Computed values

Compound	Case	Method	Remark	Vertical +1 → +2 transition level above the valence band maximum of orthorhombic HfO2 [eV]	Franck-Condon shift in the final state of the +1 → +2 charge transition [eV]	ΔQ (+2/+1) [amu^½ Å]
O vacancy in the interfacial region of orthorhombic HfO2(100) on amorphous SiO2	within a-SiO2, 3.0 Å beyond interface 1, first shell of 2 Si	HSE06	one site in one model; a metastable level; this method missed its lab check; includes rebonding	0.46	2.28	8.6